DFT results

We ran HSE06 hybrid DFT on the H-vacancy pair (H_i–v_Al) in AlN (charge -1, spin 1/2, about Cs symmetry, nucleus: H with 1 N at 1.03 Å, part of the defect, 2.65 Å from the atom with the most spin) and found that its smallest-magnitude principal value of the ¹H hyperfine tensor is -2.89 MHz, its intermediate-magnitude principal value of the ¹H hyperfine tensor is -3.33 MHz and its ¹H A-tensor principal component of greatest magnitude is 8.54 MHz.
We ran HSE06 hybrid DFT on the H-Si pair (H_i–Si_Hf) in monoclinic HfO2 in P2_1/c, No. 14 (charge 0, spin 1/2, about C1 symmetry, nucleus: H with 1 O at 1.00 Å, part of the defect, 1.9 Å from the atom with the most spin) (remark: this charge is never the stable one) and found that its smallest-magnitude principal value of the ¹H hyperfine tensor is -37.9 MHz, its intermediate-magnitude principal value of the ¹H hyperfine tensor is -39.2 MHz and its ¹H A-tensor principal component of greatest magnitude is 74.9 MHz.
We ran HSE06 hybrid DFT on the H interstitial (H_i) in theta-Al2O3 in C2/m, No. 12 (charge 0, spin 1/2, about Cs symmetry, nucleus: H with 1 O at 1.52 Å, part of the defect and with the most spin) (remark: this charge is never the stable one) and found that its smallest-magnitude principal value of the ¹H hyperfine tensor is 935 MHz, its intermediate-magnitude principal value of the ¹H hyperfine tensor is 949 MHz and its ¹H A-tensor principal component of greatest magnitude is 966 MHz.
We ran HSE06 hybrid DFT on the H-As pair (H_i–As_Si) in 4H-SiC (4H polytype, charge +1, spin 1/2, on the quasi-cubic site of Si, about Cs symmetry, nucleus: H with 1 C at 1.13 Å, part of the defect, 3.51 Å from the atom with the most spin) (remark: this charge is never the stable one) and found that its smallest-magnitude principal value of the ¹H hyperfine tensor is 275 MHz, its intermediate-magnitude principal value of the ¹H hyperfine tensor is 276 MHz and its ¹H A-tensor principal component of greatest magnitude is 282 MHz.
When the H-C pair (H_i–C_Si) in beta-Si3N4 in P6_3/m, No. 176 (charge 0, spin 1/2, about Cs symmetry, nucleus: H with 1 N at 1.00 Å, part of the defect, 1.88 Å from the atom with the most spin) is calculated with HSE06 hybrid DFT (remark: this charge is never the stable one), the smallest-magnitude principal value of the ¹H hyperfine tensor is -7.65 MHz, the intermediate-magnitude principal value of the ¹H hyperfine tensor is -7.91 MHz and the ¹H A-tensor principal component of greatest magnitude is 17.1 MHz.
When the H interstitial (H_i) in cubic Y2O3 (charge 0, spin 1/2, about C3 symmetry, nucleus: H with 6 O at 2.43 to 2.51 Å and 4 Y at 2.44 to 2.48 Å, part of the defect and with the most spin) is calculated with HSE06 hybrid DFT (remark: this charge is never the stable one), the smallest-magnitude principal value of the ¹H hyperfine tensor is 1135 MHz, the intermediate-magnitude principal value of the ¹H hyperfine tensor is 1135 MHz and the ¹H A-tensor principal component of greatest magnitude is 1137 MHz.
We ran HSE06 hybrid DFT on a vacancy of Ga next to interstitial H in wurtzite GaN in P63mc (charge -1, spin 1/2, about C1 symmetry, nucleus: H with 1 N at 1.03 Å, part of the defect, 2.76 Å from the atom with the most spin) and found that its smallest-magnitude principal value of the ¹H hyperfine tensor is -3.13 MHz, its intermediate-magnitude principal value of the ¹H hyperfine tensor is -3.53 MHz and its ¹H A-tensor principal component of greatest magnitude is 7.89 MHz.
When the H-Au pair (H_i–Au_Si) in Si (charge +1, spin 1/2, about C1 symmetry, nucleus: H with 1 Si at 1.65 Å and 1 Au at 1.73 Å, part of the defect, 2.83 Å from the atom with the most spin) is calculated with HSE06 hybrid DFT, the smallest-magnitude principal value of the ¹H hyperfine tensor is -11.2 MHz, the intermediate-magnitude principal value of the ¹H hyperfine tensor is -17.2 MHz and the ¹H A-tensor principal component of greatest magnitude is -21.0 MHz.
We ran HSE06 hybrid DFT on the H-vacancy pair (H_i–v_N) in hexagonal BN (at the measured lattice, charge -1, spin 1/2, about Cs symmetry, nucleus: H with 1 B at 1.17 Å, part of the defect, 2.28 Å from the atom with the most spin) and found that its smallest-magnitude principal value of the ¹H hyperfine tensor is -0.20 MHz, its intermediate-magnitude principal value of the ¹H hyperfine tensor is -5.04 MHz and its ¹H A-tensor principal component of greatest magnitude is 9.18 MHz.
When the H-vacancy pair (H_i–v_Si) in zinc blende Si0.5Ge0.5 (an ordered alloy, charge -2, spin 1/2, about Cs symmetry, nucleus: H with 1 Ge at 1.54 Å, part of the defect, 2.69 Å from the atom with the most spin) is calculated with HSE06 hybrid DFT, the smallest-magnitude principal value of the ¹H hyperfine tensor is 0.75 MHz, the intermediate-magnitude principal value of the ¹H hyperfine tensor is 1.10 MHz and the ¹H A-tensor principal component of greatest magnitude is -4.51 MHz.
We ran HSE06 hybrid DFT on the H interstitial (H_i) in ordered Hf0.5Zr0.5O2 in Pc, No. 7 (polar orthorhombic phase, Hf and Zr in alternate (001) planes, charge 0, spin 1/2, about C1 symmetry, nucleus: H with 1 O at 1.01 Å, 2 Hf at 2.41 to 2.43 Å and 1 Zr at 2.56 Å, part of the defect, 2.56 Å from the atom with the most spin) (remark: this charge is never the stable one) and found that its smallest-magnitude principal value of the ¹H hyperfine tensor is 0.89 MHz, its intermediate-magnitude principal value of the ¹H hyperfine tensor is -2.22 MHz and its ¹H A-tensor principal component of greatest magnitude is 54.2 MHz.
We ran HSE06 hybrid DFT on the H-B pair (H_i–B_Si) in sinoite (Si2N2O) (charge -1, spin 1/2, about C1 symmetry, nucleus: H with 2 O at 2.29 to 2.49 Å and 2 N at 2.59 to 2.63 Å, part of the defect and with the most spin) (remark: this charge is never the stable one) and found that its smallest-magnitude principal value of the ¹H hyperfine tensor is 1410 MHz, its intermediate-magnitude principal value of the ¹H hyperfine tensor is 1414 MHz and its ¹H A-tensor principal component of greatest magnitude is 1416 MHz.
When a vacancy of C next to interstitial H in C in Fd-3m (charge -1, spin 1, about C3v symmetry, nucleus: H with 1 C at 1.07 Å, part of the defect, 1.95 Å from the atom with the most spin) is calculated with HSE06 hybrid DFT, the smallest-magnitude principal value of the ¹H hyperfine tensor is -0.46 MHz, the intermediate-magnitude principal value of the ¹H hyperfine tensor is 1.57 MHz and the ¹H A-tensor principal component of greatest magnitude is 1.57 MHz.
When a vacancy of O next to interstitial H in hexagonal La2O3 in P-3m1 (charge -2, spin 3/2, on the O site with 4 La at a mean 2.39 Å, about C3v symmetry, nucleus: H with 4 La at 2.33 to 2.44 Å, part of the defect, 3.63 Å from the atom with the most spin) is calculated with HSE06 hybrid DFT (remark: the ground state is unsure), the smallest-magnitude principal value of the ¹H hyperfine tensor is -2.42 MHz, the intermediate-magnitude principal value of the ¹H hyperfine tensor is -8.02 MHz and the ¹H A-tensor principal component of greatest magnitude is -8.02 MHz.
When the H-vacancy pair (H_i–v_O) in zircon-type HfSiO4 (charge -2, spin 1/2, about C1 symmetry, nucleus: H with 2 Hf at 1.86 to 2.02 Å, 1 Si at 2.01 Å and 1 O at 2.11 Å, part of the defect, 1.86 Å from the atom with the most spin) is calculated with HSE06 hybrid DFT, the smallest-magnitude principal value of the ¹H hyperfine tensor is -1.82 MHz, the intermediate-magnitude principal value of the ¹H hyperfine tensor is -8.66 MHz and the ¹H A-tensor principal component of greatest magnitude is -23.2 MHz.